Computed values

Crystal  System  Functional  Remark  IP_vert [eV]  Adiabatic ionization energy (AIE) [eV]  Electron affinity (adiabatic) [eV]  E(neutral) − E(anion) at the anion's equilibrium geometry [eV]
gaseous IrCp(C2Me2)  name: (2-butyne)(cyclopentadienyl)iridium  PBE0-D3(BJ)//ωB97X-D3(BJ)  not checked against measurements  7.49  7.09  -0.06  0.21